C₁₁H₈FeN₄O₇ in P1̄ / r2SCAN+rVV10 / mean Bader basin volume (Fe) 9.0 Å³ / mean Bader basin volume (C) 8.8 Å³ / mean Bader basin volume (O) 17.6 Å³ / mean Bader basin volume (N) 20.2 Å³ / mean Bader basin volume (H) 1.8 Å³